Calculations on chalcopyrite CuGaS2 with r2SCAN meta-GGA yield a ΔE_f of -0.7 eV/atom.

Calculations on HfSnS4 (space group Pc, monoclinic) with AM05 (remark: doubtful: it includes the strain energy of another functional's geometry) yield a ΔE_f of -0.8 eV/atom.

Calculations on Zr3Ga2 (space group P4/mbm, tetragonal) with DFT (PBEsol) yield a ΔE_f of -0.6 eV/atom.

With MACE-MPA-0 (machine-learned potential), we obtain for Ba3SrZr2Sn2O12 (space group I4mm) a ΔE_f of -2.9 eV/atom.

Calculations on In4P3Sb (space group I-42m, tetragonal) with PBE+D3(BJ) yield a ΔE_f of -0.1 eV/atom.

Calculations on CoPdSi2 (space group P21, monoclinic) with DFT (PBE) yield a ΔE_f of -0.3 eV/atom.

Calculations on InAlPAs (space group R3m, rhombohedral) with PBEsol+D3 (remark: doubtful: it includes the strain energy of another functional's geometry) yield a ΔE_f of -0.3 eV/atom.

Calculations on TaNbO5 (space group P1, triclinic) with PBE+rVV10L (remark: doubtful: it includes the strain energy of another functional's geometry) yield a ΔE_f of -2.8 eV/atom.